DFT results

With BEEF-vdW, we obtain for the (001) surface of RhTaO4 (P2/c) (5.1 Å film) an electron affinity of 5.67 eV.